With ωB97M-V//ωB97X-D3(BJ), we obtain for the gas-phase dissociation Mg(NMe2)(OH)⁺ → Mg(OH) + NMe2⁺ (remark: not checked against measurements; a structure keeps a stray imaginary mode; a ground state's spin is unsure; the ion is taken intact, though it has a lower isomer) an E<sub>diss</sub> at 0 K of 4.38 eV. With ωB97M-V//ωB97X-D3(BJ), we obtain for the unimolecular decomposition TaOI⁻ → O + TaI⁻ in vacuum (remark: not checked against measurements) an E<sub>diss</sub> at 0 K of 8.31 eV. With ωB97M-V//ωB97X-D3(BJ), we obtain for the gas-phase release of a singly charged fluorine cation from ZrF<sub>3</sub>(OH)⁺ to form ZrF<sub>2</sub>(OH) (remark: not checked against measurements) an E<sub>diss</sub> at 0 K of 12.36 eV. Calculations on the gas-phase dissociation HNEt2⁺ → NHEt + C2H5⁺ (parent molecule: diethylamine) with ωB97M-V//ωB97X-D3(BJ) (remark: not checked against measurements) yield an E<sub>diss</sub> at 0 K of 3.49 eV. Calculations on the gas-phase release of a singly charged chlorine cation from CClI⁺ to form CI with ωB97M-V//ωB97X-D3(BJ) (remark: not checked against measurements) yield an E<sub>diss</sub> at 0 K of 7.86 eV. Calculations on the gas-phase dissociation CoCp(CO)(N2)⁺ → CoCp(CO) + N2⁺ with ωB97M-V//ωB97X-D3(BJ) (remark: not checked against measurements; the double hybrid and the other functionals disagree) yield an E<sub>diss</sub> at 0 K of 9.53 eV. Calculations on the neutral loss of F from rearranged gaseous MnO<sub>2</sub>F⁺ yielding the fragment ion MnO<sub>2</sub>⁺ with ωB97M-V//ωB97X-D3(BJ) (remark: not checked against measurements; the double hybrid and the other functionals disagree; unsure, as CCSD(T) disagrees; spin-contaminated; a ground state's spin is unsure) yield an E<sub>diss</sub> at 0 K of 5.24 eV. Calculations on the unimolecular decomposition SnCl<sub>2</sub>⁻ → Cl + SnCl⁻ in vacuum with ωB97M-V//ωB97X-D3(BJ) (remark: not checked against measurements) yield an E<sub>diss</sub> at 0 K of 4.21 eV. Calculations on the gas-phase dissociation SiH2(OSiMe3)⁺ → SiH(OSiMe3)⁺ + H with ωB97M-V//ωB97X-D3(BJ) (remark: not checked against measurements) yield an E<sub>diss</sub> at 0 K of 3.70 eV. Calculations on the gas-phase dissociation ZnCpCl⁻ (rearranged) → ZnCl + Cp⁻ with ωB97M-V//ωB97X-D3(BJ) (remark: not checked against measurements) yield an E<sub>diss</sub> at 0 K of 1.75 eV. With ωB97M-V//ωB97X-D3(BJ), we obtain for the gas-phase dissociation CuO2⁻ → CuO + O⁻ (remark: not checked against measurements; the double hybrid and the other functionals disagree) an E<sub>diss</sub> at 0 K of 4.39 eV. With ωB97M-V//ωB97X-D3(BJ), we obtain for the gas-phase dissociation CdI2⁺ → CdI + I⁺ (remark: not checked against measurements) an E<sub>diss</sub> at 0 K of 3.76 eV. With ωB97M-V//ωB97X-D3(BJ), we obtain for the gas-phase dissociation CoMe⁺ → Co⁺ + CH3 (remark: not checked against measurements; the double hybrid and the other functionals disagree) an E<sub>diss</sub> at 0 K of 2.24 eV. With ωB97M-V//ωB97X-D3(BJ), we obtain for the gas-phase dissociation MoO2Cl(NEt2)⁺ → MoOCl(NEt2)⁺ + O (remark: not checked against measurements; the ion is at best metastable) an E<sub>diss</sub> at 0 K of 4.82 eV. With ωB97M-V//ωB97X-D3(BJ), we obtain for the gas-phase dissociation MoO2(NH2)2⁺ → MoO(NH2)2 + O⁺ (remark: not checked against measurements; a ground state's spin is unsure) an E<sub>diss</sub> at 0 K of 10.66 eV. Calculations on the gas-phase dissociation MeCHO⁺ → CH3CO⁺ + H (parent molecule: acetaldehyde) with ωB97M-V//ωB97X-D3(BJ) (remark: not checked against measurements) yield an E<sub>diss</sub> at 0 K of 0.60 eV.